Crystal; Case; Theory; Remark; Result
Mo-doped SnO2 (P42/mnm, 4.17% of Sn sites substituted, 1.1×10²¹ cm⁻³); periodic array of neutral dopants, at the undoped r2SCAN lattice, no spin-orbit coupling; TASK on r²SCAN geometries; not checked against measurements; "theoretical mean energy of the lowest majority-spin impurity band in the gap (above the valence band edge) 1.62 eV; theoretical bottom of the lowest majority-spin impurity band in the gap (above the valence band edge) 1.62 eV; theoretical top of the lowest majority-spin impurity band in the gap (above the valence band edge) 1.63 eV; filling of the lowest majority-spin impurity band in the gap 100 %; share on Mo of the lowest majority-spin impurity band in the gap 77 %; share on Mo's neighbors of the lowest majority-spin impurity band in the gap 8 %"
β-phase Ga2O3 (C2/m) at a doping level of 3.2×10²¹ cm⁻³ (Mo substituting for 8.33% of the Ga atoms); periodic array of neutral dopants, site beside 6 O, at the undoped r2SCAN lattice, no spin-orbit coupling; TASK on r²SCAN geometries; not checked against measurements; "theoretical mean energy of the lowest majority-spin impurity band in the gap (above the valence band edge) 2.54 eV; theoretical bottom of the lowest majority-spin impurity band in the gap (above the valence band edge) 2.40 eV; theoretical top of the lowest majority-spin impurity band in the gap (above the valence band edge) 2.65 eV; filling of the lowest majority-spin impurity band in the gap 100 %; share on Mo of the lowest majority-spin impurity band in the gap 82 %; share on Mo's neighbors of the lowest majority-spin impurity band in the gap 10 %"
GaN:Ge (P63mc, [Ge] = 2.7×10²¹ cm⁻³, 6.25% of N sites); periodic array of neutral dopants, at the undoped r2SCAN lattice, no spin-orbit coupling; LAK on r²SCAN geometries; "not checked against measurements; the valence band edge is ill-defined"; "theoretical mean energy of the lowest majority-spin impurity band in the gap (above the valence band edge) 0.16 eV; theoretical bottom of the lowest majority-spin impurity band in the gap (above the valence band edge) -0.48 eV; theoretical top of the lowest majority-spin impurity band in the gap (above the valence band edge) 0.69 eV; filling of the lowest majority-spin impurity band in the gap 100 %; share on Ge of the lowest majority-spin impurity band in the gap 29 %; share on Ge's neighbors of the lowest majority-spin impurity band in the gap 30 %"
SiC (polytype 3C, space group F-43m, dopant Al, C-site dopant occupancy 3.12%, concentration 1.5×10²¹ cm⁻³); periodic array of neutral dopants, at the undoped r2SCAN lattice, no spin-orbit coupling; DFT (r2SCAN); "not checked against measurements; the valence band edge is ill-defined"; "theoretical mean energy of the lowest majority-spin impurity band in the gap (above the valence band edge) 0.70 eV; theoretical bottom of the lowest majority-spin impurity band in the gap (above the valence band edge) 0.53 eV; theoretical top of the lowest majority-spin impurity band in the gap (above the valence band edge) 1.18 eV; filling of the lowest majority-spin impurity band in the gap 100 %; share on Al of the lowest majority-spin impurity band in the gap 20 %; share on Al's neighbors of the lowest majority-spin impurity band in the gap 32 %"